Simulation summary

crystal  system  functional  remark  result
SiCl4 on the 2×1 reconstructed Si(100) surface terminated by one Cl per dimer atom  non-dissociative adsorption, θ = 0.85 nm⁻²  rev-vdW-DF2//r2SCAN+rVV10  not checked against measurements  adsorbate binding energy E_b (more negative = stronger binding) -0.26 eV
the gas-phase dissociation TeOF3 → TeOF2 + F  -  PBE0-D3(BJ)//ωB97X-D3(BJ)  not checked against measurements  energy required to break the bond at T = 0 K 1.91 eV
non-crystalline RuO2 skin on Ru(0001) carrying 3.8 OH groups per nm² (native oxide of ruthenium, modelled)  MoOCl4 adsorbed, 1.57 nm² of surface per supercell  r2SCAN+rVV10  includes a rearrangement of the surface; its electronic state is in doubt; one patch of a glass that a learned potential made  change in surface dipole moment per simulation cell upon adsorption (positive when its positive end faces outward) -0.56 e Å; work-function shift on adsorption 0.65 eV
ZrO2 (polar orthorhombic Pca2₁) doped with Pb on 3.12% of the cation sublattice and charge-balanced by vacancies on 1.56% of O sites  stress-free, single Zr31PbO63 special quasirandom structure, collective polarization reversal through the Pbcm intermediate with oxygen crossing the cation planes  HSE06 on r2SCAN+rVV10 geometries  not checked against measurements  polarisation switching barrier 156.1 meV per formula unit